CsRbAuBr (F-43m); r2SCAN0; calculated smallest direct gap: 4.800 eV
Sc2Zr2O7 (Fd-3m); optB88-vdW; calculated smallest direct gap: 2.029 eV
CaMg3Se4 (Cm, #8), uniaxial [010] strain of -3.6%; HSE12s; calculated smallest direct gap: 3.547 eV
K5H4F (Immm, #71); PBEsol+D3; calculated smallest direct gap: 3.554 eV